DFT results

[r2SCAN meta-GGA] Ag₂SiTe₃ in Cc, No. 9: volume = 30 Å³/atom
[r2SCAN+U] nickel osmium oxide (Ni₂₇Os₂O₃₀) in P1̄, No. 2: volume = 9 Å³/atom
[HSE06 hybrid DFT] Cs₂CdSiO₄ in I4̄, No. 82: volume = 19 Å³/atom
[HSE06+D3] magnesium tin arsenide (MgSnAs₂) in P4̄m2, No. 115: volume = 26 Å³/atom
[r2SCAN meta-GGA] Pt4Ge3 in I-43d: volume = 18 Å³/atom
[r2SCAN meta-GGA] strontium palladium oxide (Sr₃PdO₄) in Pmmm, No. 47: volume = 16 Å³/atom
[r2SCAN meta-GGA] TlBa2ReO6 in R-3: volume = 17 Å³/atom
[r2SCAN+U] Cu₃GeNb₃O₁₁ in R3̄c, No. 167: volume = 11 Å³/atom
[r2SCAN meta-GGA] zinc indium oxide (Zn₈In₂O₁₁) in Immm, No. 71: volume = 12 Å³/atom
[r2SCAN meta-GGA] intermetallic MgIr₂Sn₂ in P3̄m1, No. 164: volume = 19 Å³/atom
[r2SCAN+rVV10] K₂Zn(N₃)N in Pbam, No. 55: volume = 18 Å³/atom
[r2SCAN+rVV10] cesium lithium scandium arsenide (Cs₂LiScAs₂) in P4̄m2, No. 115: volume = 30 Å³/atom
[r2SCAN+rVV10] gold niobium telluride (Au₃NbTe₄) in P4̄3m, No. 215: volume = 30 Å³/atom
[r2SCAN meta-GGA] ReIr3Pt2 in P2/m: volume = 15 Å³/atom
[r2SCAN meta-GGA] sodium titanium nitride (Na₃Ti₈N₁₂) in P3̄m1, No. 164: volume = 11 Å³/atom
[r2SCAN meta-GGA] Sr₁₉O₁₈(O₂) in P4/nnc, No. 126: volume = 17 Å³/atom